At the HSE06 level, In5GaN6 (space group R3) shows a theoretical widest DOS gap near the Fermi level E_F of 0.990 eV and a theoretical ε(lowest unoccupied) − ε(highest occupied) of 0.990 eV.
At the B1WC level, SnGe₃S₂Te₂ (space group Pm) (remark: doubtful) shows a theoretical widest DOS gap near the Fermi level E_F of 0.579 eV and a theoretical ε(lowest unoccupied) − ε(highest occupied) of 0.579 eV.
At the HSE06+D3 level, As substituting for S in GaSF (space group Pnnm) (1 in 8) shows a theoretical widest DOS gap near the Fermi level E_F of 1.933 eV, a theoretical ε(lowest unoccupied) − ε(highest occupied) of 1.933 eV, a total spin magnetic moment of the cell of 1 μB and a maximum local spin moment of 0.413 μB.
At the ωB97X level, a neutral Ge interstitial in SrGeN2 (space group P21/c) (32-atom cell) shows a theoretical widest DOS gap near the Fermi level E_F of 7.868 eV and a theoretical ε(lowest unoccupied) − ε(highest occupied) of 7.868 eV.